{"formula": "TiO₂ (rutile, P4₂/mnm, clean (110) surface)", "case": "top Ti atom (originally bonded to 5 O) carrying 3 CH3COO (the surface has 3 H on its O atoms), in-plane supercell area: 1.15 nm2", "xc": "r2SCAN+rVV10", "remark": "a state may be metastable; sensitive to the slab's thickness", "Bader net atomic charge (NAC) of Ti [e]": 2.36, "total net charge on the ligands (Bader) [e]": -1.90, "distance the Ti atom is displaced outwards [Å]": 1.82, "shortest Ti-surface bond distance, d_min [Å]": 1.87, "remaining back-bond count of the Ti atom to the surface": 3}
{"formula": "beta-Si₃N₄", "case": "substitutional Ti on the Si site", "xc": "DFT-r2SCAN", "net atomic charge of Ti from Bader analysis, defect charge state 0 [e]": 2.09, "net atomic charge of Ti from Bader analysis, defect charge state -1 [e]": 1.83}